Calculated properties

formula  space group  functional  result
LiMnAsO  Pmma  BEEF-vdW  density of states within about 0.4 eV of the Fermi level 0.139 states/eV per atom; largest spin moment on one atom 2.857 μB
Cu5FeZr6  Immm, No. 71  DFT-r2SCAN  density of states within about 0.4 eV of the Fermi level 0.891 states/eV per atom